DFT results

Q: What does GAM give for Mn2FeCoN4 [#82]?
A: The density of states within about 0.4 eV of the Fermi level is 0.817 states/eV per atom.

Q: What does DFT-HSE06 give for Ta3NbV2C6 [#156]?
A: The density of states within about 0.4 eV of the Fermi level is 0.303 states/eV per atom.

Task: estimate the DFT (LDA) result for neutral Se on the Ge site in Cu2HgGeSe2Te2 [#42] (supercell of 32 atoms).
Answer: density of states within about 0.4 eV of the Fermi level 0.237 states/eV per atom

Q: What does DFT-HSE06 give for Zr substituting for Ti in TiMo3Si2C6 [P3m1] (1 in 4)?
A: The density of states within about 0.4 eV of the Fermi level is 0.270 states/eV per atom.

Task: estimate the DFT-PBEsol result for Cu2HgSnSe3Te [#8].
Answer: density of states within about 0.4 eV of the Fermi level 0.160 states/eV per atom

Q: What does r2SCAN+D3(BJ) give for Fr2MoCl6 [Fm-3m]?
A: The density of states within about 0.4 eV of the Fermi level is 0.444 states/eV per atom, the spin polarisation near the Fermi level is 100 % and the largest spin moment on one atom is 1.563 μB.

Q: What does DFT-r2SCAN give for Hf on the Nb site in Ti2NbSn [#131] (sublattice concentration 1/8)?
A: The density of states within about 0.4 eV of the Fermi level is 1.302 states/eV per atom.

Task: estimate the rVV10 result for a neutral S vacancy (site 4 of 6) in NbW3S6Te2 [#8] (supercell of 24 atoms).
Answer: density of states within about 0.4 eV of the Fermi level 0.406 states/eV per atom

Task: estimate the DFT-PBEsol result for Pt substituting for Ni (site 1 of 3) in Co4Ni3Cu3 [P3m1] (16.7% Pt).
Answer: density of states within about 0.4 eV of the Fermi level 0.971 states/eV per atom, spin polarisation near the Fermi level -59.79 %, net spin moment of the cell 16.42 μB and largest spin moment on one atom 1.748 μB

Q: What does PBEsol+D3(BJ) give for CsRbAg2Br6 [#119]?
A: The density of states within about 0.4 eV of the Fermi level is 0.264 states/eV per atom.

Task: estimate the DFT-r2SCAN result for PdCo2Sn4 [#2].
Answer: density of states within about 0.4 eV of the Fermi level 0.684 states/eV per atom

Task: estimate the DFT (LDA) result for Zn on the In site in RhPdCuIn [#216] (doped with 25% zinc) (remark: doubtful).
Answer: density of states within about 0.4 eV of the Fermi level 0.516 states/eV per atom